Within DFT (PBEsol), a 5-atom rhodium nucleus on the clean monoclinic ZrO2(-111) surface (minimum-energy configuration found, non-reacted with the surface) (remark: the same calculation in r2SCAN+rVV10 missed its lab check; rests on an intact structure that is metastable against reacting with the surface) is found to have a binding energy per atom against isolated adatoms (positive if bound) of 1.36 eV and an energy to detach one atom as an isolated adatom of 1.96 eV.
Within HSE06+D3(BJ)//r²SCAN+rVV10, a 4-atom Mo cluster on bare Si(100), with buckled dimers (p(2×2)) (lowest form found, unreacted with the surface) (remark: the same calculation in r2SCAN+rVV10 missed its lab check; an atom lies within the surface; the intact adatom is only metastable; a much lower form may have been missed; rests on an intact structure that is metastable against reacting with the surface; the program warned about an electronic state; the flat form isn't level) is found to have a binding energy per atom against isolated adatoms (positive if bound) of 0.88 eV.
Within r²SCAN+rVV10, Ni_5/β-Si3N4(10-10) with surface NH2 and NH densities of 4.5 and 4.5 nm⁻², respectively (minimum-energy configuration found, non-reacted with the surface) (remark: this method missed its lab check; may include a change of the surface itself; an atom lies within the surface; rests on an intact structure that is metastable against reacting with the surface) is found to have a binding energy per atom against isolated adatoms (positive if bound) of 1.39 eV and an energy to detach one atom as an isolated adatom of 2.00 eV.
Within rev-vdW-DF2, aluminum cluster (n = 2) on a monolayer MoSe2 support (minimum-energy configuration found, non-reacted with the surface) (remark: the same calculation in r2SCAN+rVV10 missed its lab check) is found to have a binding energy per atom against isolated adatoms (positive if bound) of 0.19 eV, an energy to detach one atom as an isolated adatom of 0.38 eV, an energy per atom relative to the bulk metal of 1.79 eV and a binding energy per atom against free atoms (positive if bound) of 1.56 eV.
a 4-atom Mn cluster on Ir(111) (lowest form found, unreacted with the surface) was studied in r²SCAN+rVV10 (remark: this method missed its lab check), where its binding energy per atom against isolated adatoms (positive if bound) equals 0.01 eV, its energy to detach one atom as an isolated adatom equals -0.06 eV, its binding energy per atom against free atoms (positive if bound) equals 3.96 eV and its energy to split into adsorbed clusters of 2 and 2 atoms equals 0.16 eV.
a 5-atom Fe cluster on Pt(111) (lowest form found, unreacted with the surface) was studied in r²SCAN+rVV10 (remark: this method missed its lab check; includes a change of the slab's own moment; the program warned about an electronic state), where its binding energy per atom against isolated adatoms (positive if bound) equals -0.03 eV, its energy to detach one atom as an isolated adatom equals 0.05 eV, its energy per atom relative to the bulk metal equals 0.23 eV, its binding energy per atom against free atoms (positive if bound) equals 4.65 eV and its energy to split into adsorbed clusters of 3 and 2 atoms equals 0.10 eV.
Nb_6/α-Al2O3(0001) (clean surface) (minimum-energy configuration found, non-reacted with the surface) was studied in rev-vdW-DF2 (remark: the same calculation in r2SCAN+rVV10 missed its lab check), where its binding energy per atom against isolated adatoms (positive if bound) equals 2.04 eV, its energy to detach one atom as an isolated adatom equals 2.38 eV, its energy per atom relative to the bulk metal equals 1.86 eV, its energy to split into adsorbed clusters of 4 and 2 atoms equals 3.35 eV and its energy to split into adsorbed clusters of 3 and 3 atoms equals 2.80 eV.
a 2-atom Zn cluster on monolayer MoS2 (lowest form found, unreacted with the surface) was studied in r²SCAN+rVV10 (remark: this method missed its lab check), where its binding energy per atom against isolated adatoms (positive if bound) equals 0.12 eV, its energy to detach one atom as an isolated adatom equals 0.25 eV, its energy per atom relative to the bulk metal equals 1.37 eV and its binding energy per atom against free atoms (positive if bound) equals 0.32 eV.